DFT results

compound & case & functional & remark & result \\
\hline
unsupported 6-cation-layer (100) slab cleaved from ferroelectric o-Hf$_{0.5}$Zr$_{0.5}$O$_{2}$ (Pca21) & P$_{s}$ along c, interleaved Hf and Zr atomic layers, nothing adsorbed & HSE06 on r2SCAN+rVV10 geometries & this method missed its lab check; the k-mesh can miss a band edge & ionization energy (IE) from the bulk VBM at the face with positive polarization charge 8.53 eV; IE from the bulk valence band edge (P⁻ face) 8.73 eV \\
a free-standing (001) film of 6 cation layers cut from tetragonal (P42/nmc) ZrO2 & indexed on a 3.6 × 3.6 × 5.2 Å cell, with 2 × (O added as a peroxide) on each face per 26 Å² cell & r2SCAN+rVV10 & not checked against measurements; the k-mesh can miss a band edge & ionisation energy (mean of both faces) 6.66 eV; average electron affinity (EA) of the top and bottom surfaces 3.66 eV; calculated band gap E$_{g}$ (counting any surface states) 3.00 eV \\
freestanding HfO$_{2}$ membrane with (100) faces and 6 cation layers, derived from the antipolar orthorhombic Pbca polymorph & Miller indices referred to a 10.0 × 5.2 × 5.0 Å cell, under +3% biaxial strain, clean surfaces & HSE06 on r2SCAN+rVV10 geometries & this method missed its lab check; it may have no barrier to the lower form; only metastable; the k-mesh can miss a band edge & bulk-referenced ionization potential (average of the two surfaces) 8.80 eV \\